Calculated properties

LDA gives RuPtPd4Si6 [I-42m] a DOS near E_F (about ±0.4 eV) of 0.568 states/eV per atom.
GFN1-xTB (tight binding) predicts that W2MoReS8 [P-6m2] (remark: doubtful: it relaxed to a cell whose proportions differ from the given one's by over 8%) has a DOS near E_F (about ±0.4 eV) of 0.222 states/eV per atom.
GGA-PBEsol predicts that ZnFe2S4 [Fd-3m] (remark: doubtful) has a DOS near E_F (about ±0.4 eV) of 0.786 states/eV per atom and a degree of spin polarisation around E_F of -78.16 %.
GGA-PBEsol predicts that CrFeRh2 [I4/mmm] (remark: doubtful) has a DOS near E_F (about ±0.4 eV) of 1.038 states/eV per atom, a degree of spin polarisation around E_F of -25.31 %, a highest spin moment of any atom of 2.445 Bohr magnetons and an energy relative to the Pmmm ordering of 8.452 meV per atom.